Computed values

compound & space group & case & theory & remark & result \\
\hline
Mg₂AgF₅ & Cmcm & Oᵢ (q = 0) defect, 48-atom cell & GW (G0W0 from r2SCAN) & - & theoretical E_LUMO − E_HOMO 4.246 eV \\
LuPdAs & P31m & - & HSE06 & - & theoretical E_LUMO − E_HOMO 0.054 eV \\
L12 Pd3Sn & Pm-3m & Pt substituting for Sn, 1 in 8 & LDA & - & theoretical E_LUMO − E_HOMO 0.000 eV \\
In3Ga3As5Sb & Pmm2 & Pb substituting for In (next to 4 As), 1 in 6 & LDA & - & theoretical E_LUMO − E_HOMO 0.000 eV \\
SrCuF4 & I4/mcm & - & HSE06 & - & theoretical E_LUMO − E_HOMO 5.251 eV; highest spin moment of any atom 0.805 μ_B \\
In₂NP & Cm & Se_P defect (site 3 of 3), 1 in 9 & r2SCAN-L & - & theoretical E_LUMO − E_HOMO 0.000 eV \\
ordered W₀.₂₅Mo₀.₇₅S₀.₅Se₁.₅ & Pmm2 & Fe_Mo defect (site 2 of 3), 1 in 6 & TASK & - & theoretical E_LUMO − E_HOMO 0.000 eV \\
Na₂LiScCl₆ & R3 & V_Sc (q = 0) defect, 40-atom cell & DD-RSH-CAM & - & theoretical E_LUMO − E_HOMO 4.830 eV; total spin moment per cell 3 μ_B; highest spin moment of any atom 0.450 μ_B \\
CsMnTe2 & P-1 & - & r2SCAN+rVV10 & - & theoretical E_LUMO − E_HOMO 0.080 eV \\
Sb₄Te₃ & R3̄m & - & HISS & - & theoretical E_LUMO − E_HOMO 0.038 eV \\
Al₂NP & Pmn2₁ & V_N (q = 0) defect, 32-atom cell & r²SCAN & - & theoretical E_LUMO − E_HOMO 0.079 eV \\
ordered Sn₀.₁₈₇₅Ge₀.₈₁₂₅ & Cm & - & r2SCAN+SOC & - & theoretical E_LUMO − E_HOMO 0.000 eV \\
rock-salt SnSe & - & - & AM05 & - & theoretical E_LUMO − E_HOMO 0.123 eV \\
laitakarite (Bi₄Se₃) & - & - & optPBE-vdW & - & theoretical E_LUMO − E_HOMO 0.000 eV \\
Na₂SO₃ & P3̄ & N_O defect, 1 in 18 & HISS & - & theoretical E_LUMO − E_HOMO 3.360 eV; total spin moment per cell 1 μ_B; highest spin moment of any atom 0.278 μ_B \\
Te₃Se₄ & C2/m & V_Se (q = 0) defect (3-fold site), 35-atom cell & rev-vdW-DF2 & doubtful: the cells may differ in a second way, such as a distortion that only some of them made, so their differences needn't come from the stated change & theoretical E_LUMO − E_HOMO 0.000 eV \\
La2OS2 & Ibam & N substituting for O, 1 in 6 & r2SCAN50 & - & theoretical E_LUMO − E_HOMO 4.158 eV; total spin moment per cell 1 μ_B; highest spin moment of any atom 0.773 μ_B \\
In₆Ga₆PN₉As₂ & Pm & close pair & r2SCAN+rVV10 & - & theoretical E_LUMO − E_HOMO 0.000 eV \\
TiS₃ & P2₁/m & Ni_S defect (site 2 of 3), 16.7% Ni & r2SCAN+rVV10 & - & theoretical E_LUMO − E_HOMO 0.000 eV \\
In3GaAs2Sb2 & Amm2 & - & MS0 & - & theoretical E_LUMO − E_HOMO 0.000 eV \\
AlGeP & P3m1 & Pb substituting for Ge (next to 1 Al and 3 Ge), 1 in 8 & PBEsol+D3 & - & theoretical E_LUMO − E_HOMO 0.097 eV \\
FeTeO₃F & P2₁/c & V_O (q = 0) defect (site 1 of 3), 48-atom cell & HSE12 & not the ground state & theoretical E_LUMO − E_HOMO 1.485 eV; total spin moment per cell 38 μ_B; highest spin moment of any atom 4.231 μ_B \\
In5GaPSb5 & Cm & neutral In vacancy (site 1 of 5), 36-atom cell & HSE06 & - & theoretical E_LUMO − E_HOMO 0.000 eV \\
HgZn3S3Te & Cm & neutral Hg vacancy, 32-atom cell & RS-DDH & - & theoretical E_LUMO − E_HOMO 0.000 eV \\
Sn2Ge7Si7 & Pm & Pb substituting for Sn (next to 3 Ge and 1 Si), 1 in 4 & PBEsol+SOC & - & theoretical E_LUMO − E_HOMO 0.000 eV \\
Cu₂HgSiSe₂Te₂ & Fmm2 & Sb_Hg defect, 1 in 4 & MS-PBEl & - & theoretical E_LUMO − E_HOMO 0.000 eV \\
ordered HgGeP₁.₅As₀.₅ & C2 & - & PBEsol & - & theoretical E_LUMO − E_HOMO 0.018 eV \\
hexagonal WSi₂ & P6₂22 & As_W defect, 1 in 9 & MS-B86bl & - & theoretical E_LUMO − E_HOMO 0.000 eV \\
α-PbO & P4/nmm & Ru_Pb defect, 1 in 16 & HSE06 & - & theoretical E_LUMO − E_HOMO 0.910 eV; total spin moment per cell 2 μ_B \\
In5Ga3Se5S3 & P3m1 & N substituting for S (site 1 of 3), 1 in 9 & HSE06+D3(BJ) & - & theoretical E_LUMO − E_HOMO 0.276 eV \\
Ga4AlAsSb4 & Cm & neutral Sb-on-Ga antisite (site 2 of 4), 30-atom cell & PBEsol & doubtful & theoretical E_LUMO − E_HOMO 0.043 eV \\
ordered W₀.₅Mo₀.₅S₀.₅SeTe₀.₅ & P3m1 & Sb_Se defect (site 2 of 4), 1 in 12 & B1WC & doubtful: the moment doesn't fit the electron count, so bands are partly filled on this k-mesh & theoretical E_LUMO − E_HOMO 0.000 eV; total spin moment per cell 0.500 μ_B; highest spin moment of any atom 0.147 μ_B \\